Task: estimate the rev-vdW-DF2 result for adsorbed Zn(C$_{2}$H$_{5}$)(acac) on the nickel (111) surface (acac: acetylacetonate) (remark: some starts fell apart, so it may be short-lived).
Answer: intra-adsorbate Zn–O bond length 2.20 Å